{"formula": "bare Mo(110)", "case": "reaction Hf(OtBu)4 → Hf(OtBu)3* + OtBu* (Hf(OtBu)4 = tetrakis(tert-butoxo)hafnium), 1.54 nm² cell", "xc": "r2SCAN+rVV10", "Hf–O separation at the saddle point for the bond that breaks [Å]": 3.28, "lower limit on the imaginary-mode wavenumber at the TS [cm⁻¹]": 104, "ΔE_ZPE of the transition state with respect to the isolated reactants [eV]": -0.09}